Computed values

Within GGA-PBEsol, Ge-doped Σ3 (111)[1-10] symmetric tilt grain boundary in bcc Mo (areal solute density 1/0.69 nm⁻²) (remark: the same calculation in r2SCAN missed its lab check) is found to have a segregation energy from a substitutional site in bulk Mo (negative if bound) (most stable site) of -0.75 eV.